compound & space group & system & functional & remark & result \\
\hline
Nb4N3 & I4/mmm & dissolved Hf, rich limits set by the pure elements or spontaneous vacancies, ignoring other compounds & PBEsol on r2SCAN geometries & the same calculation in r2SCAN missed its lab check & Q (V_Nb mechanism, equilibrium, Nb-rich, from the most stable site) 6.02 eV; equilibrium activation energy for diffusion by the Nb vacancy mechanism, relative to its most stable site (N-rich limit) 3.98 eV \\
one F atom on free-standing graphene with a single C vacancy whose 3 rim atoms are replaced by N & - & - & r2SCAN+rVV10 & the atom probably desorbs more easily than it passes & zero-point correction to the barrier for crossing the sheet from where the species lands 0.01 eV \\
monoclinic ZrO$_{2}$ (P21/c) alloyed with Ba and W at 6.25% and 6.25% of the metal sites, respectively & - & σ = 0, single SQS configuration, Zr$_{28}$Ba$_{2}$W$_{2}$O$_{64}$ & r²SCAN & not checked against measurements & energy relative to the polar orthorhombic Pca2_1 phase -32.2 meV per formula unit \\
clean (110) surface of In$_{0.5}$Ga$_{0.5}$As & - & etch step *InCl2 + Cl2(g) → *InCl2-Cl + Cl (on 1 As and 1 In), where Cl is shared with In (Cl2 splitting its Cl-Cl bond; once the site has reacted with 2 Cl2), 1.46 nm² supercell & transition-state theory on r2SCAN+rVV10 & not checked against measurements; a barrierless path may exist; a lower path may exist; a surface atom is also pulled from its site; the alloy is an ordered stand-in; the saddle may be that of another motion & log10 r (r in s⁻¹ per free site) from the gas phase at 1 Torr, 600 °C 4.6; common logarithm of the elementary-step rate constant in s⁻¹ at 25 °C, referenced to an intermediate 7.1; common logarithm of the elementary-step rate constant in s⁻¹ at 250 °C, referenced to an intermediate 9.2; common logarithm of the elementary-step rate constant in s⁻¹ at 600 °C, referenced to an intermediate 10.4 \\
aqueous-phase hydrolysis of the In-P linkage by water in the In(OH)$_{2}$(H$_{2}$O)-PH$_{2}$ cluster representing InP & - & hydrolytic cleavage in neat water with 4 additional explicit waters & ωB97M-V/C-PCM//B3LYP-D4 & this method missed its lab check; the metal has fewer neighbors than in many solids, so may react far more easily than its film; the metal may hold too few waters; ωB97M-V's barriers on metals are below measured ones & free energy of activation ΔG$_{act}$ (25 °C, max. rise from reactants or any prior minimum) 109.1 kJ mol⁻¹; log10 of the Eyring rate constant per bond (s⁻¹) in pure water at 25 °C -6.3 \\
YAG (Y$_{3}$Al$_{5}$O$_{12}$) & - & point defect Ta$_{i}$ & r2SCAN with HSE06 band edges & a lower state may be missing; spin-orbit coupling matters here, and is left out; less sure for a partly filled d or f shell; a charge may not be stable; the host's gap may be too narrow & ε(+1/0) − E$_{v}$ 5.53 eV; E$_{c}$ − ε(+1/0) 0.72 eV; ε(0/−1) − E$_{v}$ 5.76 eV; E$_{c}$ − ε(0/−1) 0.49 eV \\
atomic H adsorbed on Al-terminated RuAl(100) precovered with 2.5 Me-amd per nm² & - & 1.61 nm² cell, Me-amd: N,N'-dimethylacetamidinate & r2SCAN+rVV10//rev-vdW-DF2 & the same calculation in rev-vdW-DF2 missed its lab check on clean surfaces & ΔE$_{f}$ (vs. H$_{2}$(g)) -0.33 eV \\
metathesis reaction B(CH$_{2}$CH$_{3}$)$_{2}$(CH$_{3}$) + Zn(C$_{2}$H$_{5}$)$_{2}$ → B(CH$_{2}$CH$_{3}$)$_{3}$ + Zn(C$_{2}$H$_{5}$)(CH$_{3}$) in the gas phase & - & - & ωB97X-D3(BJ) & - & S(TS) − ΣS(isolated starting reactants) at 298 K and 1 bar for step 2 of 2 on the singlet path -211.9 J/(mol K); zero-point energy contribution to the transition-state enthalpy relative to the separated reactants (singlet pathway, step 2 of 2) 9.5 kJ mol⁻¹ \\
hydroxylated β-Ga$_{2}$O$_{3}$(010) with a terminal-OH coverage of 5.8 per nm² and a bridging-OH coverage of 5.8 per nm² & - & reaction O-H* + AlCl3 → O-AlCl2* + HCl (first ligand exchange), 1.37 nm² supercell & transition-state theory on RPBE//r2SCAN+rVV10 & r2SCAN+rVV10 missed its lab check on barriers; a lower path may exist; the saddle may be that of another motion & log k (base 10, s⁻¹) relative to an intermediate as the starting state, T = 100 °C 6.3; log k (base 10, s⁻¹) relative to an intermediate as the starting state, T = 200 °C 7.9; log k (base 10, s⁻¹) relative to an intermediate as the starting state, T = 300 °C 9.0; log k (base 10, s⁻¹) relative to an intermediate as the starting state, T = 400 °C 9.7 \\
amorphous MgAl2O4 & - & one Ar atom & transition-state theory on PBE0-D3(BJ) on r2SCAN+rVV10 geometries & not checked against measurements; a learned potential made the glass; uncertain by an order of magnitude or more; a real film may be far more permeable; in some cells a lower path may be missing & lg P at 25 °C (permeability P in mol/(m·s·Pa), dilute permeant, median over 5 cells) -89.2; lg P at 200 °C (permeability P in mol/(m·s·Pa), dilute permeant, median over 5 cells) -61.4; lg P at 400 °C (permeability P in mol/(m·s·Pa), dilute permeant, median over 5 cells) -47.3 \\
4H-SiC & - & complex formed by a Sc atom occupying a Si lattice site and a vanadium atom occupying a Si lattice site, both on k sites of Si, spin moment 0 μB in charge state 0 and 1 μB in charge state -1, metastable in charge state 0 & r²SCAN & - & ΔQ (0/-1) 0.57 amu^½ Å; maximum atomic displacement between charge states 0 and -1 0.06 Å \\
monoclinic ZrO2 & P21/c & Cd on Zr's site, net spin 2 μB at charge +2 and 1 μB at charge +1 & HISS & the same atoms are lower as another defect; such values missed their lab check & ΔE$_{rel}$ at q = +2, initial geometry q = +1 1.33 eV; S$_{HR}$ in charge state +2, from the geometry of charge state +1 37; effective mode energy in charge state +2, one-dimensional +2/+1 configuration coordinate 32 meV; ΔE$_{rel}$ at q = +1, initial geometry q = +2 1.44 eV; S$_{HR}$ in charge state +1, from the geometry of charge state +2 36; effective mode energy in charge state +1, one-dimensional +2/+1 configuration coordinate 35 meV \\